First-principles data

Q: What does RPBE + transition-state theory with r²SCAN vibrations give for the Ni vacancy on Si-terminated fluorite NiSi2(111) (ideal cut, lowest-energy termination) (remark: the same calculation in r2SCAN missed its lab check on pure metals' adatoms; a lower path may exist; a lower form of the defect may exist; this ideal face wouldn't be stable in equilibrium)?
A: The log10 of the surface-defect hopping diffusivity in cm²/s at 300 °C is -14.9.

Q: What does DFT (LDA) give for anatase TiO2:Ba,H (1 Ba replacing Ti, 2 interstitial H, 16-formula-unit cell) (lowest arrangement found, stress-free, space group C2, the ideal anatase cell's axes a ≤ b) (remark: the same calculation in r2SCAN+rVV10 missed its lab check)?
A: The soft phonon frequency for polarization along a is 258 cm⁻¹, the wavenumber of the soft transverse optical phonon polarised along b is 258 cm⁻¹, the frequency of the soft mode polarized along c is 343 cm⁻¹, the relative weight of the soft mode in the phonon part of the permittivity (E ∥ a) is 0.19, the Δε_soft/ε_ion along b is 0.19 and the relative contribution of the soft mode to the lattice dielectric constant along c is 0.14.